Computed values

1. gaseous GeMe2I⁺, singlet, cation of: iododimethylgermanium: ωB97X-D3(BJ) center-to-ligand Ge-C separation 1.912 angstrom, Ge–I interatomic distance 2.391 angstrom, C–Ge–C angle 125 degrees, C-Ge-I bond angle (min.) 117 degrees, max. bond angle C-Ge-I 118 degrees
2. gaseous GeMe3(GeH3): PBE0-D3(BJ) interatomic distance between the central germanium atom and the carbon atom of the ligand 1.954 angstrom, Ge-Ge distance (centre to ligand) 2.417 Å, intrinsic atomic orbital charge on the central Ge 0.78 e, QTAIM charge on the central Ge 1.25 e
3. gaseous Ge(iPr)Cl3: PBE0-D3(BJ) interatomic distance between the central germanium atom and the carbon atom of the ligand 1.946 angstrom, interatomic distance between the central germanium atom and the chlorine atom of the ligand 2.141 angstrom, intrinsic atomic orbital charge on the central Ge 1.01 e, QTAIM charge on the central Ge 1.82 e
4. gaseous Ge(vinyl)Cl3: PBE0-D3(BJ) interatomic distance between the central germanium atom and the carbon atom of the ligand 1.911 angstrom, interatomic distance between the central germanium atom and the chlorine atom of the ligand 2.132 angstrom, intrinsic atomic orbital charge on the central Ge 1.04 e, QTAIM charge on the central Ge 1.88 e
5. gaseous GeMe2(SiH3)⁺, singlet, cation of: dimethyl(silyl)germanium: ωB97X-D3(BJ) center-to-ligand Ge-C separation 1.913 angstrom, Ge–Si interatomic distance 2.391 angstrom, C–Ge–C angle 115 degrees, C-Ge-Si bond angle (min.) 121 degrees, max. bond angle C-Ge-Si 123 degrees
6. gaseous GeMe(SiH3)⁻, doublet, anion of: methyl(silyl)germanium: ωB97X-D3(BJ) Ge–C interatomic distance 2.055 angstrom, Ge–Si interatomic distance 2.408 angstrom, angle C-Ge-Si 92 degrees